We ran r²SCAN+rVV10 on a freestanding ZrO₂ membrane with (010) faces and 6 cation layers, derived from the monoclinic P21/c polymorph (O → NH substitution, 1 per 27 Å² on each side) (remark: not checked against measurements) and found that its surface stress along the 5.13 Å cell edge (tensile positive) is 0.39 N/m, its diagonal component of the surface stress tensor perpendicular to the 5.13 Å lattice vector (tension taken as positive) is 3.82 N/m and its magnitude of the surface shear stress along the 5.13 Å cell edge is 1.15 N/m.